AgAl3InRu2 (Amm2, #38) (+2.4% biaxial strain in the (001) plane) was studied in PET-OMat-S (machine-learned potential), where its elastic strain energy equals 9.276 meV/atom and its average in-plane normal stress (+ tensile, − compressive) equals 3.840 GPa. Ge12PbSn3 (P3m1, #156) (-1% uniaxial strain along [11-20]) was studied in PET-OMat-S (machine-learned potential), where its elastic strain energy equals 0.711 meV/atom and its tension-positive uniaxial stress equals -0.787 GPa. Within PBEsol, Cs3H3MoO3 (R3, #146) (-1% uniaxial strain along [1-100]) is found to have an elastic strain energy of 0.235 meV/atom and a tension-positive uniaxial stress of -0.309 GPa. Within r2SCAN, As2BaO6 (C2/c, #15) (+1.5% uniaxial strain along [001]) is found to have an elastic strain energy of 1.212 meV/atom and a tension-positive uniaxial stress of 1.988 GPa. Within PBEsol, Cd3S3TeZn (P3m1, #156) (+1% uniaxial strain along [11-20]) is found to have an elastic strain energy of 0.209 meV/atom and a tension-positive uniaxial stress of 0.405 GPa. Within MACE-MPA-0 (machine-learned potential), beta-diplatinum silicide (+3% shear strain between [1-100] and [11-20]) is found to have an elastic strain energy of -0.008 meV/atom and a shearing stress of 0.064 GPa. Ca2In (Pnma) (+2% biaxial strain in the (001) plane) was studied in PET-MAD-S 1.6 (machine-learned potential), where its elastic strain energy equals 4.323 meV/atom and its average in-plane normal stress (+ tensile, − compressive) equals 1.066 GPa. Within MACE-MPA-0 (machine-learned potential), Fe8MnNiPd2 (Pmm2, #25) (+2.4% uniaxial strain along [001], other dimensions held) is found to have an elastic strain energy of 3.594 meV/atom and a tension-positive uniaxial stress of 3.773 GPa. In4SSeTe2 (R3m, #160) (+0.75% biaxial strain in the (0001) plane) was studied in LDA, where its elastic strain energy equals 0.687 meV/atom and its average in-plane normal stress (+ tensile, − compressive) equals 0.484 GPa. Cu6Ni (C2/m, #12) (+1.5% uniaxial strain along [010], other dimensions held) was studied in SevenNet-l3i5 (machine-learned potential), where its elastic strain energy equals 1.833 meV/atom and its tension-positive uniaxial stress equals 3.285 GPa. Within CHGNet 0.3.0 (machine-learned potential), L12 Pt3V (+2% biaxial strain in the (001) plane) is found to have an elastic strain energy of 3.970 meV/atom and an average in-plane normal stress (+ tensile, − compressive) of 2.026 GPa. SnTi2 (P63/mmc, #194) (-1.2% biaxial strain in the (10-10) plane) was studied in PET-OMat-S (machine-learned potential), where its elastic strain energy equals 3.471 meV/atom and its average in-plane normal stress (+ tensile, − compressive) equals -2.568 GPa.